Computed values

SnCr2Rb3Br9 (P-3m1, no. 164); r2SCAN+U+rVV10; mean Bader basin volume V_Bader of Rb 30.6 Å^3; mean Bader basin volume V_Bader of Cr 12.0 Å^3; mean Bader basin volume V_Bader of Sn 20.8 Å^3; mean Bader basin volume V_Bader of Br 37.4 Å^3
Mn4MgO4F6 (P1, no. 1); r2SCAN+U; Mn 3d orbital occupancy per atom 4.9; centroid of the occupied Mn 3d PDOS (E_VBM = 0) -3.13 eV; O 2p orbital occupancy per atom 5.1; centroid of the occupied O 2p PDOS (E_VBM = 0) -3.01 eV; F 2p orbital occupancy per atom 5.7; centroid of the occupied F 2p PDOS (E_VBM = 0) -3.85 eV